First-principles data

DFT-r2SCAN predicts that L12 NbRu$_{3}$ (Pm$\bar{3}$m) has a crystal density of 11.33 g/cc, an energy above the convex hull of competing phases of 46 meV/atom, a cohesive energy of the solid of 6.48 eV per atom and a density of states at the Fermi level of 1.03 per eV per atom.
DFT-r2SCAN predicts that Ba$_{4}$Hf$_{2}$Nb$_{4}$O$_{13}$ (barium hafnium niobium oxide) (I4/mmm) has a mean atomic volume of 14.6 A^3/atom.
vdW-DF3-opt2 predicts that galena (lead(II) sulfide) (Fm$\bar{3}$m) has a net magnetic moment μ of 0.00 Bohr magnetons per atom.
HSE06+D3 gives As2 Cl1 F1 Ge2 S6 (P3) a mean atomic volume of 24.2 A^3/atom.